Simulation summary

| Formula | Symmetry | Case | Method | Remark | Result |
|---|---|---|---|---|---|
| CoSi$_2$ | Fm$\bar{3}$m | random substitution of silicon by aluminum, 5.8 per 100 lattice sites, or 9% of the Si sites | DFT (PBEsol) | - | atomic RMSD from ideal lattice sites 0.04 Å; ε$_{max}$, largest principal strain against the volume-matched perfect crystal, in any cell, ±2 pp 0.3 % |
| α-Al$_2$O$_3$ | - | complex of a C atom occupying an Al lattice site and a Zr atom occupying an Al lattice site, charge +1, spin 1/2, about C3 symmetry, nucleus: Al with 6 O at 1.77 to 2.21 Å, 3.0 Å from the atom with the most spin, mean of 3 alike | DD-PBE0 on HSE06 geometries | this charge is never the stable one; the sign means little, as η is near 1 | ²⁷Al nuclear quadrupole coupling constant (NQCC) -7.28 MHz |
| Si$_{36}$O$_{75}$H$_6$ model of amorphous SiO$_2$ with a 1:6 OH-to-Si ratio | - | reaction Si-O + H2S → Si-SH + H-O of one molecule with one Si-O bond, at one 1.63 Å bond picked for a low transition state, with the attacked Si bonded to 4 O, and the leaving O to 2 Si at an angle of 136° to the bond, with the molecule beside it, before it reacts | r2SCAN+rVV10 | the glass is a bond-switching model | attacked-Si Bader charge 3.26 e; QTAIM charge of the leaving O atom -1.63 e; Bader charge on the S atom of the molecule 0.07 e; QTAIM charge of the transferred H atom -0.01 e |
| tetragonal P42/nmc Hf$_{0.5}$Zr$_{0.5}$O$_2$ co-doped with La on 3.12% of cation sites and H on 1.56% of anion sites | - | stress-free, one quasi-random Zr16Hf15LaO63H cell | DFT (PBEsol) | not checked against measurements | shortest pseudocubic lattice parameter 5.077 Å; median of the three pseudocubic lattice parameters 5.084 Å; maximum pseudocubic lattice parameter 5.186 Å |
| Si–Ge bond cleavage in Si(GeH$_3$)(OH)$_2$-GeH$_3$ (a cluster model of SiGe) by HF in aqueous solution | - | 1 further explicit water, etchant at 1 mol/L, associative path | PBE0-D3(BJ)/SMD//B3LYP-D4 | this method missed its lab check; ωB97M-V's barriers for Ge and SiGe are far above those from measured etch rates | Δ‡G at 25 °C (greatest increase from the reactants or any preceding local minimum) 83.1 kJ mol⁻¹; log10 of the pseudo-first-order Eyring rate constant per bond in s⁻¹ at 25 °C and 1 mol/L etchant -1.8 |
| β-Si$_3$N$_4$ | P6$_3$/m | vanadium atom occupying a Si lattice site, charge -2, spin 3/2, about Cs symmetry, nucleus: Si with 4 N at 1.64 to 1.75 Å, 3.14 Å from the atom with the most spin | HSE06 hybrid DFT | - | integrated spin magnetization in the atom's Voronoi volume 0.018 electrons; PAW-sphere s spin population of the atom 0.002 electrons; net p-electron spin within the atom's projector augmented-wave sphere 0.006 electrons; d-orbital spin population in the atom's PAW sphere 0.004 electrons |
| bare Si(111), with adatoms and rest atoms (2×2) | - | surface Si atom (bonded to 4 Si; 1.9 Å below the adsorbate-free surface's top heavy atom; one of 2 alike) beside reacted AlMe3 (split into C2H6Al (on Si) and CH3 (on Si)), coverage 0.65 per nm² | r2SCAN+rVV10 | the real surface's full reconstruction is left out; other products may be lower | shortest Si–Si bond 2.37 Å; maximum Si–Si bond length 2.41 Å |
| the aqueous cleavage of the Si-As bond of SiH2(OH)-AsH2 (a cluster model of arsenic-doped silicon) by HF with H3O⁺ | - | 3 further explicit waters, etchant at 1 mol/L, its parts already together, associative path | ωB97M-V/C-PCM//B3LYP-D4 | this method missed its lab check; in ωB97M-V/SMD it lies below a neighboring minimum, so is no barrier from that side | TS3 free energy referenced to the free reactants (H transfer, 25 °C) 40.3 kJ mol⁻¹ |